Computed values

## ZnO(10-10) (wurtzite, clean surface), surface Zn atom (bonded to 2 O, and to Cl of the adsorbate; 0.1 Å above the adsorbate-free surface's top heavy atom) beside the adsorbed product of the step TiCl3* → TiCl2* + Cl* (earlier: TiCl4 dissociates at its bond to Cl), coverage 0.75 per nm²
PBEsol ΔSCF on r²SCAN+rVV10 geometries results
remark: its lab check passed, but had no case like this; its calibration, in a metal, may not carry over; the product may have lower forms
Zn 2p3/2 BE (vs. E_vac of the adsorbate-free surface, one-point calibration to experiment): 1027.44 eV